1. (110)-oriented MgMnAu2 surface in Fm-3m, 4.5 Å film: r2SCAN meta-GGA average nearest-neighbor distance 2.736 Å, film thickness t from the outermost nuclear positions 2.520 Å, minimum atomic pair distance r_min 2.714 Å
2. (10-10)-oriented Zr2MoB6 surface in P6/mmm, 4.6 Å film: r2SCAN meta-GGA average nearest-neighbor distance 1.949 Å, film thickness t from the outermost nuclear positions 3.123 Å, minimum atomic pair distance r_min 1.642 Å
3. Pt3Ag7, (110) film, about 9 Å thick ({111} on the underlying cubic axes), with Au for the outermost Ag: DFT (PBEsol) average nearest-neighbor distance 2.772 Å, out-of-plane distance between the outermost atoms 7.085 Å, separation between a replacement atom and the closest atom in the rest of the thin film 2.742 Å
4. (110)-oriented Ru4Ir4Ni surface in I4/mmm, 11.3 Å film: r2SCAN meta-GGA average nearest-neighbor distance 2.596 Å, film thickness t from the outermost nuclear positions 9.345 Å, minimum atomic pair distance r_min 2.583 Å
5. (100)-oriented In2AlAsSb2 surface in I-4m2, 6.6 Å film: HSE06 hybrid DFT average nearest-neighbor distance 2.672 Å, film thickness t from the outermost nuclear positions 5.084 Å, minimum atomic pair distance r_min 2.641 Å
6. (11-20)-oriented Y5CN4 surface in R-3m, 3.4 Å film: DFT (PBEsol) average nearest-neighbor distance 2.157 Å, film thickness t from the outermost nuclear positions 1.549 Å, minimum atomic pair distance r_min 2.137 Å
7. ScGeSe in P4/nmm, (100) surface, 9.2 Å film: r2SCAN meta-GGA average nearest-neighbor distance 2.612 Å, film thickness t from the outermost nuclear positions 7.843 Å, minimum atomic pair distance r_min 2.489 Å
8. (101)-oriented Nb2PdSi2 surface in P4/mbm, 12.7 Å film: r2SCAN meta-GGA average nearest-neighbor distance 2.453 Å, film thickness t from the outermost nuclear positions 11.90 Å, minimum atomic pair distance r_min 2.334 Å
9. NbMn4P2 in P42/mnm, (001) surface, 5.4 Å film: r2SCAN meta-GGA average nearest-neighbor distance 2.235 Å, film thickness t from the outermost nuclear positions 3.910 Å, minimum atomic pair distance r_min 2.013 Å
10. ordered WSe0.5Te1.5 in P2_1/m, sheet, 1 layer: r2SCAN+rVV10 average nearest-neighbor distance 2.631 Å, out-of-plane distance between the outermost atoms 3.683 Å, lattice constant a 3.482 Å, b-axis length 6.025 Å
11. Ti4FePd3 in P4/mmm, (110) surface, 4.0 Å film: r2SCAN meta-GGA (remark: doubtful) average nearest-neighbor distance 2.602 Å, film thickness t from the outermost nuclear positions 2.217 Å, minimum atomic pair distance r_min 2.476 Å
12. (001)-oriented In5Sn2Bi4 surface in P2/m, 11.0 Å film: DFT (PBEsol) average nearest-neighbor distance 3.135 Å, film thickness t from the outermost nuclear positions 8.559 Å, minimum atomic pair distance r_min 3.091 Å
13. Zr2RhAu6 in C2/m, (001) surface, 6.2 Å film: r2SCAN meta-GGA average nearest-neighbor distance 2.814 Å, film thickness t from the outermost nuclear positions 4.481 Å, minimum atomic pair distance r_min 2.697 Å
14. Ag2TeO3 in P21/c, (001) surface, 10.8 Å film: r2SCAN meta-GGA average nearest-neighbor distance 2.023 Å, film thickness t from the outermost nuclear positions 9.421 Å, minimum atomic pair distance r_min 1.864 Å
15. (101)-oriented Sr2Cu surface in I4/mcm, 12.9 Å film: r2SCAN meta-GGA average nearest-neighbor distance 2.958 Å, film thickness t from the outermost nuclear positions 11.55 Å, minimum atomic pair distance r_min 2.447 Å
16. (110)-oriented Co3Pt4Cu surface in P4/mmm, 7.6 Å film: r2SCAN meta-GGA average nearest-neighbor distance 2.600 Å, film thickness t from the outermost nuclear positions 5.742 Å, minimum atomic pair distance r_min 2.583 Å
17. CdZn3Se3Te in P3m1, (11-20) surface, 6.2 Å film: HSE06 hybrid DFT average nearest-neighbor distance 2.473 Å, film thickness t from the outermost nuclear positions 5.095 Å, minimum atomic pair distance r_min 2.387 Å
18. (010)-oriented Ba2Pt2In surface in C2/c, 9.3 Å film: r2SCAN meta-GGA average nearest-neighbor distance 2.839 Å, film thickness t from the outermost nuclear positions 8.206 Å, minimum atomic pair distance r_min 2.631 Å
19. (11-20)-oriented MgPb3S2Se2 surface in R3m, 4.1 Å film: DFT (PBEsol) average nearest-neighbor distance 2.649 Å, film thickness t from the outermost nuclear positions 2.067 Å, minimum atomic pair distance r_min 2.487 Å
20. (100)-oriented TiTa2Si2 surface in P4/mbm, 6.6 Å film: r2SCAN meta-GGA average nearest-neighbor distance 2.516 Å, film thickness t from the outermost nuclear positions 5.159 Å, minimum atomic pair distance r_min 2.439 Å
21. (11-20)-oriented Sc2SnN surface in P6_3/mmc, 6.5 Å film: r2SCAN meta-GGA average nearest-neighbor distance 2.312 Å, film thickness t from the outermost nuclear positions 4.877 Å, minimum atomic pair distance r_min 2.051 Å
22. NbNi3, (0001) film, about 13 Å thick, with Ti for the outermost Nb: DFT (PBEsol) average nearest-neighbor distance 2.491 Å, out-of-plane distance between the outermost atoms 10.47 Å, separation between a replacement atom and the closest atom in the rest of the thin film 2.517 Å
23. (110)-oriented NbPt2 surface in Immm, 4.6 Å film: r2SCAN meta-GGA average nearest-neighbor distance 2.605 Å, film thickness t from the outermost nuclear positions 2.215 Å, minimum atomic pair distance r_min 2.605 Å
24. (110)-oriented BaIn3Bi2 surface in C2/m, 10.6 Å film: DFT (PBEsol) average nearest-neighbor distance 3.082 Å, film thickness t from the outermost nuclear positions 9.916 Å, minimum atomic pair distance r_min 2.895 Å
25. (110)-oriented ordered LaAs0.5Sb0.5 surface in P4/mmm, 9.4 Å film: r2SCAN meta-GGA average nearest-neighbor distance 3.109 Å, film thickness t from the outermost nuclear positions 6.641 Å, minimum atomic pair distance r_min 2.999 Å
26. (001)-oriented ordered PbS0.25Se0.5Te0.25 surface in C2/m, 21.3 Å film: r2SCAN meta-GGA average nearest-neighbor distance 2.915 Å, film thickness t from the outermost nuclear positions 21.34 Å, minimum atomic pair distance r_min 2.710 Å
27. (10-10)-oriented MgIn2P2 surface in P6_3/mmc, 6.8 Å film: r2SCAN meta-GGA average nearest-neighbor distance 2.623 Å, film thickness t from the outermost nuclear positions 7.635 Å, minimum atomic pair distance r_min 2.587 Å
28. (001)-oriented Zr2IrP surface in P2_1/m, 14.1 Å film: r2SCAN meta-GGA average nearest-neighbor distance 2.580 Å, film thickness t from the outermost nuclear positions 12.74 Å, minimum atomic pair distance r_min 2.480 Å
29. (10-10)-oriented Cd3S2Te surface in P6_3mc, 7.4 Å film: HSE06 hybrid DFT average nearest-neighbor distance 2.537 Å, film thickness t from the outermost nuclear positions 5.733 Å, minimum atomic pair distance r_min 2.416 Å
30. (100)-oriented MgLaY surface in I4mm, 3.7 Å film: r2SCAN meta-GGA average nearest-neighbor distance 3.340 Å, film thickness t from the outermost nuclear positions 2.282 Å, minimum atomic pair distance r_min 3.207 Å
31. Fe5Pt2PdNi2 in Pmmm, (110) surface, 4.3 Å film: DFT (PBEsol) average nearest-neighbor distance 2.450 Å, film thickness t from the outermost nuclear positions 2.300 Å, minimum atomic pair distance r_min 2.378 Å
32. MgAuAg3 in Cmcm, (001) surface, 8.1 Å film: r2SCAN meta-GGA average nearest-neighbor distance 2.824 Å, film thickness t from the outermost nuclear positions 6.090 Å, minimum atomic pair distance r_min 2.784 Å